## BiSb3S3Te3, Cl substituting for Te (site 1 of 3) in a sheet, 1 in 6
PBE results
remark: doubtful
work function: 4.10 eV

## Sn3GeTe3SSe4, ultrathin sheet
r²SCAN results
remark: doubtful
work function: 5.07 eV

## TiSi2-type TiGe2(010) surface, d_slab = 8.7 Å
r²SCAN results
work function: 4.49 eV

## HfZrTiN3 [Imm2], (010) surface, 6.7 Å film
PBEsol results
work function: 2.48 eV